Task: estimate the HISS result for Cu_Ga with added H near the a-SiO2/a-InGaZnO4 interface (2.8 Å into the a-InGaZnO4 from interface 1) (remark: one site in one model; the glass itself may hold the carrier; not checked against measurements).
Answer: 0/-1 CTL referenced to the VBM of amorphous InGaZnO4 3.45 eV